First-principles data

Within r²SCAN ΔSCF on r²SCAN+rVV10 geometries, a surface Cu atom (bonded to 9 Cu, and to S of the adsorbate; level with the adsorbate-free surface's top heavy atom; one of 3 alike) beside adsorbed atomic S on adsorbate-free Cu(111) (coverage 1.14 per nm²) is found to have a BE(Cu 2p3/2) relative to the Fermi edge with single-line experimental calibration of 932.72 eV, a Cu 2p3/2 CLS relative to the substrate component of -0.08 eV, a Cu 2p3/2 CLS in the initial-state approximation, relative to the substrate peak of 0.02 eV and a final-state (screening) contribution to the Cu 2p3/2 binding energy shift from the substrate line of -0.10 eV.